Simulation summary

gaseous MoO2Cl2(SMe2) (name: dichloro(dimethyl sulfide)dioxomolybdenum) was studied in ωB97M-V//ωB97X-D3(BJ), where its contribution of molybdenum 4d atomic orbitals to the molecular orbital holding the excess electron in the relaxed anion equals 61 %, its contribution of oxygen 2p atomic orbitals to the molecular orbital holding the excess electron in the relaxed anion equals 20 %, its contribution of chlorine 3p atomic orbitals to the molecular orbital holding the excess electron in the relaxed anion equals 12 %, its fraction of the excess-electron orbital not spanned by the occupied free-atom shells at the anion equilibrium geometry equals 5 % and its r_rms of the extra electron's orbital in the relaxed anion equals 1.6 angstrom. gaseous MoBr(CO)2 (name: bromodicarbonylmolybdenum) was studied in ωB97M-V//ωB97X-D3(BJ), where its contribution of molybdenum 4d atomic orbitals to the molecular orbital holding the excess electron in the relaxed anion equals 54 %, its contribution of oxygen 2p atomic orbitals to the molecular orbital holding the excess electron in the relaxed anion equals 21 %, its contribution of carbon 2p atomic orbitals to the molecular orbital holding the excess electron in the relaxed anion equals 18 %, its contribution of bromine 4p atomic orbitals to the molecular orbital holding the excess electron in the relaxed anion equals 5 % and its r_rms of the extra electron's orbital in the relaxed anion equals 1.8 angstrom. Within ωB97M-V//ωB97X-D3(BJ), gaseous MoCp2(OH) (name: bis(cyclopentadienyl)(hydroxo)molybdenum) is found to have a contribution of molybdenum 4d atomic orbitals to the molecular orbital holding the excess electron in the relaxed anion of 65 %, a contribution of carbon 2p atomic orbitals to the molecular orbital holding the excess electron in the relaxed anion of 29 % and a r_rms of the extra electron's orbital in the relaxed anion of 1.8 angstrom.